According to EAM (force field), tetragonal Ni3Ta (-1.2% biaxial strain in the (001) plane) has a ΔE vs. the undeformed cell of 3.467 meV/atom and an avg. in-plane stress (+ = tension) of -3.971 GPa. According to HSE06, CSi6Sn (space group Pm, no. 6) (-0.75% biaxial strain in the (100) plane) has a ΔE vs. the undeformed cell of 1.589 meV/atom and an avg. in-plane stress (+ = tension) of -1.871 GPa. At the non-SCC DFTB (tight binding) level, w-BN (space group P63mc) (+0.75% shear strain between [11-20] and [1-100]) shows a ΔE vs. the undeformed cell of 0.346 meV/atom and a shear component of the stress tensor of 2.323 GPa. According to PET-OMAD-S (machine-learned potential), zinc-blende CoN (-4.5% uniaxial strain along [110]) has a ΔE vs. the undeformed cell of 7.175 meV/atom and a stress along the uniaxial loading direction (positive for tension) of -6.269 GPa. According to BEEF-vdW, 3R-AgGaO2 (+1.5% uniaxial strain along [1-100]) has a ΔE vs. the undeformed cell of 1.440 meV/atom and a stress along the uniaxial loading direction (positive for tension) of 2.573 GPa. At the r2SCAN+D3(BJ)+SOC level, AgCNS (space group Pnnm, no. 58) (+1.5% biaxial strain in the (001) plane) shows a ΔE vs. the undeformed cell of 1.084 meV/atom and an avg. in-plane stress (+ = tension) of 0.585 GPa. According to SevenNet-0 (machine-learned potential), InGaAlVAs4 (space group Pm) (+2.4% uniaxial strain along [100], other dimensions held) has a ΔE vs. the undeformed cell of 3.540 meV/atom and a stress along the uniaxial loading direction (positive for tension) of 1.866 GPa. According to PBEsol, HgO6Ti2Zn (space group R3, no. 146) (+2.4% uniaxial strain along [0001]) has a ΔE vs. the undeformed cell of 3.094 meV/atom and a stress along the uniaxial loading direction (positive for tension) of 3.711 GPa. According to PBEsol+D3, MgGeN2 (space group R-3m) (+1% uniaxial strain along [11-20]) has a ΔE vs. the undeformed cell of 1.152 meV/atom and a stress along the uniaxial loading direction (positive for tension) of 3.859 GPa. At the LDA level, LiIrTe2 (space group P-3m1) (+2.25% shear strain between [11-20] and [1-100]) shows a ΔE vs. the undeformed cell of 1.650 meV/atom and a shear component of the stress tensor of 1.111 GPa. According to PET-OMat-S (machine-learned potential), F6RbTa (space group Fm-3m, no. 225) (-1% uniaxial strain along [001]) has a ΔE vs. the undeformed cell of 0.305 meV/atom and a stress along the uniaxial loading direction (positive for tension) of -0.383 GPa. At the PBEsol level, Al4AsP3 (space group Amm2, no. 38) (-4.5% biaxial strain in the (010) plane) shows a ΔE vs. the undeformed cell of 45.07 meV/atom and an avg. in-plane stress (+ = tension) of -7.621 GPa. At the r2SCAN+SOC level, HfAg5 (space group P4/mmm) (+2% biaxial strain in the (001) plane) (remark: doubtful) shows a ΔE vs. the undeformed cell of 3.235 meV/atom. According to rVV10, HfSeTe (space group P3m1, no. 156) (+2% biaxial strain in the (0001) plane) has a ΔE vs. the undeformed cell of 6.305 meV/atom and an avg. in-plane stress (+ = tension) of 1.824 GPa. At the MACE-MPA-0 (machine-learned potential) level, AgBTi (space group Cmcm, no. 63) (+2.4% biaxial strain in the (100) plane) shows a ΔE vs. the undeformed cell of 9.785 meV/atom and an avg. in-plane stress (+ = tension) of 4.907 GPa. At the Stillinger-Weber (force field) level, Cd8S6SeTe (space group R3m, no. 160) (+2% uniaxial strain along [0001], other dimensions held) shows a ΔE vs. the undeformed cell of 3.590 meV/atom and a stress along the uniaxial loading direction (positive for tension) of 2.167 GPa.